Computed values

amorphous In-Ga mixed oxide with a molar In-to-Ga ratio of 1:5, O atom (bonded to 1 In and 2 Ga; 3.05 Å from the defect) at interstitial H (charge +1; as a hydroxyl; nearest metals Ga at 2.3 Å, Ga at 2.5 Å, In at 2.5 Å, Ga at 2.6 Å and Ga at 3.0 Å) | r²SCAN (remark: such values missed their lab check; a learned potential made the glass) | ¹⁷O NMR quadrupolar coupling parameter C_Q 4.05 MHz | electric-field-gradient (EFG) asymmetry η 0.46
amorphous In-Ga mixed oxide with a molar In-to-Ga ratio of 1:2, O atom (bonded to 1 In and 2 Ga; 2.76 Å from the defect) at interstitial H (charge -1; as H on metal; nearest metals Ga at 1.7 Å, In at 1.9 Å, Ga at 3.0 Å, Ga at 3.3 Å and In at 3.3 Å) | r²SCAN (remark: such values missed their lab check; a learned potential made the glass; usually not the lowest form at this charge) | ¹⁷O NMR quadrupolar coupling parameter C_Q 4.95 MHz | electric-field-gradient (EFG) asymmetry η 0.72
amorphous In-Zn oxide (In:Zn = 5:1), O atom (neighbours Zn at 1.94 Å (which has 4 O), Zn at 1.98 Å (4 O), In at 2.21 Å (6 O), In at 2.26 Å (5 O); 2.57 Å from the defect) at interstitial H (charge -1; as H on metal; nearest metals Zn at 1.7 Å, In at 2.0 Å, Zn at 2.5 Å, Zn at 3.2 Å and In at 3.3 Å) | LAK on r2SCAN geometries (remark: such values missed their lab check; a learned potential made the glass; usually not the lowest form at this charge) | ¹⁷O NMR quadrupolar coupling parameter C_Q -1.95 MHz | electric-field-gradient (EFG) asymmetry η 0.19
amorphous In-Ga mixed oxide with a molar In-to-Ga ratio of 2:1, O atom (bonded to 3 In and 1 Ga at 2.01 to 2.26 Å), sample 8, generated by quenching, no defect introduced | r2SCAN with semicore states (remark: such values missed their lab check; a learned potential made the glass) | ¹⁷O NMR quadrupolar coupling parameter C_Q -2.43 MHz
amorphous Ga-Zn oxide (Ga:Zn = 1:1), O atom (bonded to 2 Ga and 1 Zn; 3.39 Å from the defect) at interstitial H (charge -1; as a hydroxyl; nearest metals Zn at 2.5 Å, Zn at 2.6 Å, Zn at 3.0 Å, Ga at 3.0 Å and Zn at 3.2 Å) | r²SCAN (remark: such values missed their lab check; a learned potential made the glass; metals trap two of the electrons) | ¹⁷O NMR quadrupolar coupling parameter C_Q 4.88 MHz | electric-field-gradient (EFG) asymmetry η 0.28
amorphous phase of In-Ga-Zn-O with 1:4:1 cation stoichiometry, O atom (neighbours Ga at 1.83 Å (which has 4 O), Ga at 1.92 Å (5 O), In at 2.12 Å (6 O); 3.65 Å from the defect) at an O vacancy (charge 0; the missing O was bonded to 1 In and 2 Ga; nearest metals In at 1.2 Å, Ga at 1.6 Å, Ga at 3.2 Å, Ga at 3.3 Å and Ga at 3.4 Å) | HSE06 on r2SCAN geometries (remark: such values missed their lab check; a learned potential made the glass; includes a lasting rearrangement of the glass) | ¹⁷O NMR quadrupolar coupling parameter C_Q 4.95 MHz | electric-field-gradient (EFG) asymmetry η 0.53
amorphous In-Ga mixed oxide with a molar In-to-Ga ratio of 3:1, O atom (bonded to 2 In and 1 Ga; 3.47 Å from the defect) at an O vacancy holding one H (charge -1; as H on metal; the missing O was bonded to 4 In; nearest metals In at 1.7 Å, In at 2.3 Å, In at 2.4 Å, In at 2.7 Å and In at 3.2 Å) | r²SCAN (remark: such values missed their lab check; a learned potential made the glass; it may ionize in a larger cell; metals trap two of the electrons, and in HSE06 such forms are almost never as stable as charge +1) | ¹⁷O NMR quadrupolar coupling parameter C_Q 5.24 MHz | electric-field-gradient (EFG) asymmetry η 0.11
Ga2O3 (amorphous), O atom (bonded to 3 Ga; 3.54 Å from the defect) at interstitial H (charge -1; as a hydroxyl; nearest metals Ga at 2.4 Å, Ga at 2.6 Å, Ga at 3.0 Å, Ga at 3.4 Å and Ga at 3.4 Å) | HSE06 on r2SCAN geometries (remark: such values missed their lab check; a learned potential made the glass; metals trap two of the electrons; includes a lasting rearrangement of the glass) | ¹⁷O NMR quadrupolar coupling parameter C_Q 5.92 MHz